First-principles data

Within TASK on r²SCAN geometries, ZnO (P63mc) with V on 6.25% of the Zn sites (2.6×10²¹ cm⁻³) (periodic array of neutral dopants, at the undoped r2SCAN lattice, no spin-orbit coupling) (remark: not checked against measurements; dopant states pin the Fermi level, so the carrier count is an estimate) is found to have a mean energy of the second-lowest majority-spin V d level in the conduction band relative to the VBM of 4.09 eV, a minimum energy of the second-lowest majority-spin V d band within the conduction band, measured from the valence-band edge of 3.93 eV, an E_top(second-lowest V d level, majority spin, in CB) − E_VBM of 4.39 eV, an occupancy of the second-lowest spin-majority V d band inside the conduction band of 0.0 % and a fraction on the vanadium atom of the second-lowest majority-spin V d level in the conduction band of 71 %.